DFT results

formula	space group	system	method	remark	γ_surf [J m-2]
SrHSBr(11-20) slab	P6_3mc, #186	t_film = 11.7 Å	HSE06	doubtful: it includes the strain energy of another functional's geometry	0.3
intermetallic AgSn(100) slab	I4/m, #87	t_film = 5.3 Å	GAM	doubtful: it includes the strain energy of another functional's geometry	0.3
MgHg4STe4(100) slab	I-4m2, #119	t_film = 4.5 Å	PBEsol	-	0.2
cesium rubidium cadmium phosphide CsRbCd2P2	P-3m1, #164	(11-20)-oriented surface, t_film = 11.0 Å	PBEsol	-	0.4
Sr2ZnNBi(010) slab	P2_1/m, #11	t_film = 8.4 Å	PBEsol	-	0.8
intermetallic Ti5RhPd4(110) slab	P4/mmm, #123	t_film = 8.0 Å	PET-OMat-S (machine-learned potential)	-	1.7
lanthanum palladium zinc germanide LaPdZnGe2	I-4m2, #119	(100)-oriented surface, t_film = 6.3 Å	r2SCAN	doubtful: the cell's symmetry or starting geometry may have kept it from a lower structure	1.3
SrCa2Mg2Ga2	R-3m	(11-20) surface, 12.1 Å film	HSE06	doubtful: it includes the strain energy of another functional's geometry	0.8